| Compound | Case | Functional | Remark | Result |
|---|---|---|---|---|
| aqueous cleavage of the Ti-N bond of Ti(OOH)(OH)2-NHTi(OH)3 (a cluster model of titanium nitride in peroxide) by HCl | via initial addition of the incoming ligand to the metal, 1 M etchant as a preformed complex, 3 added explicit waters | LC-ωPBE-D3(BJ)/SMD//B3LYP-D4 | this method missed its lab check; rough, as its top isn't a saddle; the metal has fewer neighbors than in many solids, so may react far more easily than its film; the metal may hold too few waters; ωB97M-V's barriers on metals are below measured ones; forms with a further bridge, which can be much lower, were left out | largest free energy barrier at 25 °C measured from the reactants or any preceding minimum 61.2 kJ/mol; log10(k_Eyring/s⁻¹) per bond at 25 °C with 1 mol/L pre-associated etchant 2.1 |
| Ta–N bond scission in TaO(OH)2-NHTaO(OH)2 (oxidized Ta nitride surface cluster) by aqueous H2O2 with retention of the O–O bond | 3 additional explicit waters, etchant concentration 1 mol/L, via initial coordination of the entering group to the metal | ωB97M-V/C-PCM//B3LYP-D4 | this method missed its lab check; the metal has fewer neighbors than in many solids, so may react far more easily than its film; the metal may hold too few waters; ωB97M-V's barriers on metals are below measured ones; forms with a further bridge, which can be much lower, were left out | largest free energy barrier at 25 °C measured from the reactants or any preceding minimum 44.1 kJ/mol; lg(k/s⁻¹) per bond from Eyring theory at 25 °C and c(etchant) = 1 mol/L 5.1 |
| the aqueous cleavage of the Si-Si bond of SiH(OSiH3)(SiH3)-SiH3 (a cluster model of silicon's native oxide) by F⁻ with NH4⁺ | 3 further explicit waters, etchant at 1 mol/L, its parts already together, associative path | ωB97M-V/SMD//B3LYP-D4 | this method missed its lab check | largest free energy barrier at 25 °C measured from the reactants or any preceding minimum 73.1 kJ/mol; log10(k_Eyring/s⁻¹) per bond at 25 °C with 1 mol/L pre-associated etchant 0.0 |
| aqueous cleavage of the Si-Si bond of SiH(OSiH3)(SiH3)-SiH3 (a cluster model of silicon's native oxide) by water (helped by NH3) | explicit solvation by 3 further H2O, 1 mol dm⁻³ etchant, associative mechanism as an alternative to the lowest route found | ωB97M-V/C-PCM//B3LYP-D4 | this method missed its lab check | largest free energy barrier at 25 °C measured from the reactants or any preceding minimum 61.7 kJ/mol |
| attack of HF2⁻, accompanied by NH4⁺, that cleaves the Ge–Si bond of Ge(SiH3)2(OH)-SiH3 (a molecular model of SiGe) in water | direct reaction with 1 M pre-associated etchant without forming an adduct, 3 extra explicit solvent waters | PBE0-D3(BJ)/SMD//B3LYP-D4 | this method missed its lab check; ωB97M-V's barriers for Ge and SiGe are far above those from measured etch rates | largest free energy barrier at 25 °C measured from the reactants or any preceding minimum 154.2 kJ/mol; log10(k_Eyring/s⁻¹) per bond at 25 °C with 1 mol/L pre-associated etchant -14.2 |
| the aqueous cleavage of the Si-H bond of SiH2(SiH3)-H (a cluster model of silicon) by HF with H3O⁺ | 3 further explicit waters, etchant at 1 mol/L, its parts already together, direct path with no adduct | ωB97M-V/SMD//B3LYP-D4 | this method missed its lab check | largest free energy barrier at 25 °C measured from the reactants or any preceding minimum 99.1 kJ/mol; log10(k_Eyring/s⁻¹) per bond at 25 °C with 1 mol/L pre-associated etchant -4.6 |
| the aqueous cleavage of the Si-O bond of SiF3-OSiH3 (a cluster model of SiO2) by H3PO4 | no further explicit waters, etchant at 1 mol/L, associative path | ωB97M-V/C-PCM//B3LYP-D4 | this method missed its lab check | largest free energy barrier at 25 °C measured from the reactants or any preceding minimum 55.9 kJ/mol; lg(k/s⁻¹) per bond from Eyring theory at 25 °C and c(etchant) = 1 mol/L 3.0 |
| aqueous hydrolysis of the silicon–nitrogen bond by H2O in silicon nitride modeled as the Si(NH2)2(OH)-NHSiH3 cluster | in pure water, 4 extra waters treated explicitly, associative pathway other than the most favorable one found | LC-ωPBE-D3(BJ)/SMD//B3LYP-D4 | this method missed its lab check; ωB97M-V's Si-N barriers are far below those from measured etch rates | largest free energy barrier at 25 °C measured from the reactants or any preceding minimum 50.4 kJ/mol |
| edge-site SiHF-Si bond of a Si10 cluster model of H-terminated Si(100), oxidized in water by a H2O2 + HF mixture | +3 explicit H2O, [etchant] = 1 mol/L, preassociated, alternative to the lowest path, single-step oxidation | ωB97M-V/C-PCM//B3LYP-D4 | this method missed its lab check | largest free energy barrier at 25 °C measured from the reactants or any preceding minimum 104.5 kJ/mol |